Simulation summary

crystal  case  method  remark  result
V_O with added S near the a-SiO2/a-InGaZnO4 interface (model 2)  1.7 Å from interface 1 on the amorphous SiO2 side  TASK  one site in one model; the same calculation in HSE06 missed its lab check  (+2/0) charge transition level above the a-InGaZnO4 VBM 0.51 eV
copper on the gallium site with added hydrogen near the interface of a-Al2O3 on a-InGaZnO4  1.9 Å from interface 1 on the amorphous InGaZnO4 side  TASK  one site in one model; the glass itself may hold the carrier; the same calculation in HSE06 missed its lab check  (0/-1) charge transition level above the a-InGaZnO4 VBM 2.05 eV